{"formula": "Ba3NiO4", "sg": "R-3c, rhombohedral", "case": "(0001) plane strained biaxially by +1%", "xc": "r²SCAN", "net magnetic moment [μB per atom]": 0.25}